Compound	Case	Method	Remark	Shortest distance from the molecule's O to the surface's Hf [Å]	Shortest distance from the molecule's Ru to the surface's N [Å]	Shortest distance from the molecule's O to the surface's H [Å]	Maximum adsorption-induced Ru–O bond stretching in the molecule [%]	sum of the Bader net atomic charges over the adsorbed molecule [e]
aminated m-HfO₂(001) with 3.8 bridging NH₂/nm² and 3.8 bridging OH/nm²	RuO4 adsorbed, lateral cell area: 1.06 nm²	r²SCAN+rVV10	includes a rearrangement of the surface; the slab has a lower form	2.22	2.15	2.21	10	-0.54